Computed values

According to harmonic transition-state theory on optB88-vdW//rev-vdW-DF2, O₃* → O₂* + O* on Rh(111) precovered with 9.9 O/nm² (1.01 nm² cell) (remark: the same calculation in rev-vdW-DF2 missed its lab check on clean surfaces' barriers; the layer rearranges into a higher form than its reference, and a lower one may exist; the saddle has no imaginary mode on a rigid slab; the search may have missed a lower arrangement of the layer) has a 300 °C reverse rate constant per site at unit coverages, log10(k/s⁻¹) of -0.9.
According to harmonic transition-state theory on optB88-vdW//rev-vdW-DF2, the surface reaction CH₃CH₂I_ads → CH₃CHI_ads + H_ads on Ru(0001) with 5.9 × 10¹⁴ cm⁻² of preadsorbed CH₃ (1.02 nm² cell) (remark: the same calculation in rev-vdW-DF2 missed its lab check on clean surfaces' barriers; an adsorbed state may be short-lived; the barrier may be too high, as the path starts above the reactants' lowest state) has a 300 °C reverse rate constant per site at unit coverages, log10(k/s⁻¹) of 6.5.